First-principles data

Sn3Ge3Se2Te4 [Cm]
functional: r2SCAN+rVV10
remark: doubtful
electron effective mass: 0.22 electron masses

Cs2InBr5 [P4/mmm, #123]
functional: GGA-PBEsol
static dielectric constant: 8.8

Sn2Ge2As3P [C2]
functional: MACE-MPA-0 (machine-learned potential)
lowest optical phonon at the zone centre (negative if imaginary): 29.81 cm⁻¹

C3H6N8 [P-1, #2], +1% biaxial strain in the (001) plane
functional: HSE06+D3(BJ)
theoretical smallest direct gap: 5.338 eV

HfSSe [P63mc, #186]
functional: DFT-LDA
hole mass (harmonic mean over directions): 0.273 m_e

PdCuSb4 [P4/mmm, #123]
functional: r2SCAN meta-GGA
density: 7.645 g/cm³
mean distance to the nearest neighbour: 2.851 Å
lattice constant a: 4.671 Å
lattice constant c: 6.540 Å
mean distance from the Cu site to its 8 nearest neighbours: 2.852 Å

Lu2BiO2 [I4/mmm, #139], at 2.5 GPa
functional: HSE06 hybrid DFT
density of states within about 0.2 eV of the Fermi level: 0.084 states/eV per atom

CaPdCuGa2 [I-4m2, #119], at 10 GPa
functional: vdW-DF3-opt1
theoretical band gap: 0.00 eV

Ta2VRu3 [P63/mmc, #194]
functional: MACE-MPA-0 (machine-learned potential)
volume: 15.2 Å³ per atom

SnSi6C3Ge4 [Cm, #8], +1.5% uniaxial strain along [100]
functional: DFT-LDA
volume: 15.9 Å³ per atom

CaCoF5 [C2/m, #12], -1% biaxial strain in the (001) plane
functional: r2SCAN meta-GGA
longest distance from Co to its first shell of neighbours: 1.937 Å
strain normal to the (001) plane: 0.129 %

LaAg5Se4 [C2/m, #12], +1.6% biaxial strain in the (100) plane
functional: r2SCAN meta-GGA
volume: 24.9 Å³ per atom